Computed values

Y2CN2O2 (P63/mmc), boron on the carbon site, substituted fraction x = 1/6 by r2SCAN+rVV10 => net spin moment of the cell 1 μB, largest spin moment on one atom 0.204 μB
BaLaAgS3 (Cmcm), bismuth on the sulfur site (5-fold site), substituted fraction x = 1/18 by B3PW91 => net spin moment of the cell 1 μB, largest spin moment on one atom 0.337 μB
SrCaPI (R3m), La substituting for Ca, 1 in 7 by r2SCAN (remark: doubtful) => net spin moment of the cell 0.272 μB, largest spin moment on one atom 0.028 μB
triclinic CaGe2O5, rhodium on the germanium site (site 1 of 3), substituted fraction x = 1/8 by PBEsol => net spin moment of the cell 1 μB, largest spin moment on one atom 0.454 μB